{"formula": "Ca4Bi2AsPO12", "sg": "Cm, monoclinic", "xc": "HSE06+BSE", "ground-state direct-exciton binding energy [eV]": 0.927, "n_BSE(589 nm)": 2.054}
{"formula": "Ga6P4AsSb", "sg": "P3m1, trigonal", "case": "neutral As(P) (site 3 of 4), 36-atom cell, from the pure elements", "xc": "PBEsol+D3(BJ)", "remark": "doubtful: it includes the strain energy of another functional's geometry", "formation enthalpy [eV]": 0.09}
{"formula": "Ga3Al2As4Sb(010)", "sg": "Cm, monoclinic", "case": "8.2 Å film", "xc": "LDA", "conduction band minimum below the vacuum level [eV]": 4.14}
{"formula": "Ca2Rh(111)", "sg": "Fm-3m, cubic", "case": "11.8 Å film", "xc": "HSEsol", "E_vac − E_F [eV]": 2.65}
{"formula": "Ba2Lu2O5", "sg": "Ima2, orthorhombic", "case": "P(O) (site 1 of 3), 1 in 20", "xc": "DD-r2SCANH", "calculated widest band gap in the vicinity of the Fermi level [eV]": 3.285, "calculated highest occupied to lowest unoccupied eigenvalue gap [eV]": 3.285, "total magnetic moment per cell [μ_B]": 1, "maximum site-projected spin moment [μ_B]": 0.587}
{"formula": "Rb4Mg4BiAs3", "sg": "I4mm", "xc": "r2SCAN", "mean atomic volume [Å³ per atom]": 30.6}
{"formula": "SrMgAl3", "sg": "I-4m2, tetragonal", "case": "neutral Al(i), 45-atom cell, from the pure elements", "xc": "optB88-vdW", "remark": "doubtful: it includes the strain energy of another functional's geometry", "formation enthalpy [eV]": 2.19}
{"formula": "TiZnBi", "case": "(001) slab, about 14 Å thick ({001} on the underlying tetragonal axes), with Sn for the outermost Bi", "xc": "HSE06", "calculated bandgap energy [eV]": 0.00}
{"formula": "VMoO5", "sg": "P4/n, tetragonal", "case": "Ge(O) (2-fold site), 1 in 20", "xc": "r2SCAN", "remark": "doubtful: it includes the strain energy of another functional's geometry", "ΔE_sub [eV]": 4.38}
{"formula": "YNiAl3(001)", "sg": "Pnma, orthorhombic", "case": "15.8 Å film", "xc": "PET-OMat-S (machine-learned potential)", "γ_surf [J/m2]": 1.52}
{"formula": "Co5NiAgCu", "sg": "P2, monoclinic", "case": "neutral V(Ni), 32-atom cell, from the pure elements", "xc": "r2SCAN", "formation enthalpy [eV]": 1.12}
{"formula": "WH", "sg": "P-3m1, trigonal", "xc": "MS0", "density of states N(E) averaged over approximately E_F ± 0.4 eV [states/eV per atom]": 0.359}
{"formula": "CaPt2In", "sg": "P6_3/mmc, hexagonal", "xc": "r2SCAN", "unit-cell edge length a [Å]": 4.566, "lattice parameter c [Å]": 9.003}
{"formula": "Be3Zn2CdSe3Te3", "sg": "P31m, trigonal", "xc": "PBEsol", "static k value": 9.5}
{"formula": "In3Ga2As4Sb", "sg": "Cm, monoclinic", "case": "neutral Ga(In) (site 2 of 3), 30-atom cell", "xc": "evGW@r2SCAN", "calculated widest band gap in the vicinity of the Fermi level [eV]": 0.414, "calculated highest occupied to lowest unoccupied eigenvalue gap [eV]": 0.414}
{"formula": "VMoC(11-20)", "sg": "P3m1, trigonal", "case": "4.4 Å film", "xc": "HSEsol", "remark": "doubtful: it includes the strain energy of another functional's geometry", "γ_surf [J/m2]": 3.73}
{"formula": "TlCuF3", "sg": "I4/mcm", "case": "(100) surface, 8.9 Å film", "xc": "HSE12s", "calculated bandgap energy [eV]": 0.00}
{"formula": "WSTe", "sg": "Pm", "case": "sheet, 2 layers", "xc": "PET-OMat-S+D3(BJ) (machine-learned potential)", "cleavage energy [J/m2]": 0.60}
{"formula": "Sr2Zn4GeSi3", "sg": "P-4m2, tetragonal", "case": "neutral Si(Zn) (site 3 of 3), 30-atom cell, from the pure elements", "xc": "HSE06", "remark": "doubtful: it includes the strain energy of another functional's geometry", "formation enthalpy [eV]": 0.61}
{"formula": "TiAg2F8", "sg": "P-3m1, trigonal", "xc": "SevenNet-0 (machine-learned potential)", "elastic stiffness c11 [GPa]": 50.89, "elastic stiffness c12 [GPa]": 79.53, "elastic stiffness c13 [GPa]": 29.97, "elastic stiffness c33 [GPa]": 147.8, "elastic stiffness c44 [GPa]": 5.40}
{"formula": "Mg3MoN3", "sg": "Cmcm", "case": "(001) surface, 11.1 Å film", "xc": "HSE06", "density of states N(E) averaged over approximately E_F ± 0.2 eV [states/eV per atom]": 0.163}
{"formula": "TaMo4Si3", "sg": "C2/c, monoclinic", "case": "neutral V(Si) (next to 8 Mo and 2 Si), 32-atom cell", "xc": "r2SCAN", "average outward displacement of the defect's nearest neighbors [Å]": -0.026, "largest host-atom relaxation distance [Å]": 0.089}
{"formula": "MgSc2SnO6(10-10)", "sg": "P-3m1, trigonal", "case": "8.7 Å film", "xc": "PBEsol", "γ_surf [J/m2]": 0.84}
{"formula": "TiW2Mn(100)", "sg": "P4/nmm, tetragonal", "case": "4.3 Å film", "xc": "PBEsol", "degree of spin polarisation around E_F [%]": -11.99, "maximum site-projected spin moment [μ_B]": 0.947}